First-principles data

ordered Mg0.5Cd0.5S0.75Te0.25 in R3m, No. 160, (11-20) face, 6.3-Å-thick slab by GGA-PBEsol => electron affinity 3.8 eV